compound  space group  system  functional  remark  minimum segregation energy over sites in the planar fault, for the side of the polar fault on which the defect has the lower energy, negative if bound to the fault [eV]
InSb  F-43m  interstitial Cu at the intrinsic stacking fault on (111), charge +1  HSE06 on r2SCAN geometries (VASP)  not checked against measurements; a relaxation didn't converge; uncertain by about 0.005 eV from the potential step across the fault  -0.043